When Fm-3m LaBi(100) on I41/amd HfSiO4(110) is calculated with r2SCAN+rVV10 with HSE06 band edges (remark: this method failed a lab check: a barrier's change between two metals on one substrate), the electron barrier is 1.64 eV and the hole barrier is 5.65 eV. When sodium trihydrogen selenite in P21/c is calculated with r2SCAN+rVV10, the bulk modulus is 27 GPa. We ran r2SCAN+rVV10 on the cubic ZrN(100)/tetragonal SrGa4(112) interface and found that its work of separation is 1.68 J/m², its shortest distance across is 2.83 Å and its contact potential is -1.67 eV. When the orthorhombic SrRuO3(100)/fcc Au(110) interface is calculated with r2SCAN+rVV10, the work of separation is 1.34 J/m², the shortest distance across is 2.10 Å and the contact potential is -0.226 eV.